Calculated properties

[LDA] SrO4 (P2/m): cell volume per atom = 14 Å3/atom